{"compound": "MgAlGaSnAs4", "space_group": "I-4", "system": "at 3 GPa", "method": "HSE06 hybrid DFT", "change in volume [%]": -4.247}
{"compound": "tetragonal Ta2HfN", "space_group": "P4/nmm, tetragonal", "system": "at 2 GPa", "method": "r2SCAN meta-GGA", "change in volume [%]": -0.892}
{"compound": "rhombohedral boron nitride", "system": "at 3 GPa", "method": "r²SCAN+rVV10", "change in volume [%]": -5.734}
{"compound": "GeSi5", "space_group": "I-4m2", "system": "at 3 GPa", "method": "r2SCAN meta-GGA", "change in volume [%]": -2.974}